Simulation summary

Compound; Space group; Theory; Shear modulus [GPa]; Young's modulus [GPa]
Cu3Pt3S8; #166; DFT (r2SCAN); 27; 71
TiMo2C2; #15; DFT (r2SCAN); 154; 381
HgCrTeO6; #149; DFT (r2SCAN); 34; 93
A-site-ordered perovskite SrCu3Ru4O12; -; DFT (r2SCAN); 101; 266
Rh4Zn3Ge; #123; DFT (r2SCAN); 91; 237
UIrAl; #189; DFT (r2SCAN); 57; 151
Li2NiMn(PO4)2; #11; r2SCAN+U; 55; 140
Li3Ti4O8; #166; DFT (r2SCAN); 81; 201